We ran DFT (r2SCAN) on Ca1 O4 Si1 Sr1 (Pnma, No. 62) and found that its formation energy from the elements is -3.26 eV/atom.

When Bi1 Br1 Se1 (P3m1, No. 156) is calculated with r2SCAN+rVV10, the formation energy from the elements is -0.63 eV/atom.

When VOs3 (Pm-3m) is calculated with DFT (PBE), the formation energy from the elements is -0.06 eV/atom.

We ran DFT (r2SCAN) on Na1 Ni1 O4 Ti1 (P21/m, No. 11) and found that its formation energy from the elements is -2.20 eV/atom.